When Al3Sc5(110) surface [P4/mmm, tetragonal] (11.0 Å slab) is calculated with HSE06, the electron work function is 3.33 eV.
We ran PBEsol on Y3PS2(11-20) surface [P-3m1, trigonal] (5.8 Å slab) and found that its electron work function is 2.96 eV.
We ran PBEsol on Pt4BaB4(001) surface [I4/m, tetragonal] (5.3 Å slab) and found that its electron work function is 4.24 eV.
When NbTiSi4(001) surface [C2/m, monoclinic] (14.3 Å slab) is calculated with r2SCAN, the electron work function is 4.42 eV.
We ran HSE06 on the (11-20) surface of Hf4SbAs2P [P-6m2] (3.8 Å film) and found that its electron work function is 4.56 eV.
When Ni2Co7Ir(110) surface [C2/m, monoclinic] (9.8 Å slab) is calculated with HSE06 (remark: doubtful), the electron work function is 4.35 eV.
When Rh2Ti2La(100) surface [I4/mmm, tetragonal] (6.4 Å slab) is calculated with AM05, the electron work function is 3.03 eV.
When Zr3SiN(100) surface [Cmcm, orthorhombic] (3.4 Å slab) is calculated with PBEsol, the electron work function is 3.19 eV.
When a sheet of SnZrS2Te2 [Pm, monoclinic] (2L) is calculated with LDA (remark: doubtful), the electron work function is 5.64 eV.
We ran optB88-vdW on the (100) surface of YPd2Ge2 [I4/mmm] (6.3 Å film) and found that its electron work function is 4.15 eV.
We ran WC on the (101) surface of SrRu2Ge2 [I4/mmm] (4.0 Å film) and found that its electron work function is 4.47 eV.
We ran PBEsol on AuRh2Hf2(100) surface [P4/mbm, tetragonal] (3.7 Å slab) and found that its electron work function is 4.50 eV.
When Y2GeAs(001) surface [Cmcm, orthorhombic] (6.0 Å slab) is calculated with r2SCAN, the electron work function is 3.16 eV.
We ran r2SCAN on a (10-10) film of Sn2AuCo3 (approximately 11 Å thick, indexed in the unit cell of the ordered structure) (remark: doubtful) and found that its electron work function is 4.41 eV.
When a (10-10) film of ReBe2 (approximately 11 Å thick) is calculated with PBEsol, the electron work function is 4.64 eV.
When half-Heusler GaLiSi(110) surface (22.6 Å slab) is calculated with r2SCAN, the electron work function is 4.09 eV.